DFT results

Within HSE06+D3(BJ), a neutral In vacancy (V_In) (site 6 of 7) in In7GaTe2Se6 [P3m1] (48 atoms per supercell, pure elements as reference) (remark: doubtful: it includes the strain energy of another functional's geometry) is found to have a formation energy of 3.1 eV.

Within r2SCAN+SOC, a neutral Rh interstitial in Rh2Al3 [P-3m1] (30-atom cell, Al-rich) (remark: doubtful: it includes the strain energy of another functional's geometry) is found to have a formation energy of -0.9 eV.

A neutral Se vacancy (V_Se) (site 2 of 3) in Hf4SSe3Te4 [Pm] (24 atoms per supercell, pure elements as reference) was studied in PET-OMat-S (machine-learned potential) (remark: doubtful: it includes the strain energy of another functional's geometry), where its formation energy equals 3.6 eV.

A neutral S vacancy (site 3 of 7) in Hf3TiS7Se [Cm] (36-atom cell, from the pure elements) was studied in LDA (remark: doubtful: it includes the strain energy of another functional's geometry), where its formation energy equals 3.3 eV.

A neutral S vacancy (V_S) (site 3 of 3) in BaCu2GeS3Se [P1] (32 atoms per supercell, pure elements as reference) was studied in PBEsol, where its formation energy equals 1.7 eV.

Within HSE06, a neutral Ge vacancy (V_Ge) in Mg2Rh3Ge2 [R-3m] (28 atoms per supercell, pure elements as reference) (remark: doubtful: it includes the strain energy of another functional's geometry) is found to have a formation energy of 3.2 eV.

A neutral Ti antisite on the Ta site (Ti_Ta) in Ti3TaWC5 [R3m] (40 atoms per supercell, pure elements as reference) was studied in PET-OMat-S (machine-learned potential), where its formation energy equals -0.5 eV.

Within PBEsol, a neutral Ti antisite on the Al site (Ti_Al) in TiTcPtAl [F-43m] (32 atoms per supercell, pure elements as reference) is found to have a formation energy of 0.3 eV.